Simulation summary

O at the Σ7 (111) twist grain boundary in fcc Cu, 0.86 solute atoms/nm² / RPBE (remark: the same calculation in r2SCAN missed its lab check) / segregation energy from its most stable site in bulk Cu (negative if bound) (most stable site) -0.67 eV